[an optimally tuned hybrid (PBE-based, with a spin-orbit correction)] bismuth vanadium tetraoxide (space group Ama2): computed excess of the least direct gap over the band gap, by the optimally tuned hybrid = 0.01 eV